Simulation summary

B3LYP-D4/C-PCM with no outer waters gives aqueous [Y(H2O)8]³⁺ (square antiprismatic, singlet) a shortest bond length from Y to water of 2.389 Å and a longest bond length from Y to water of 2.406 Å.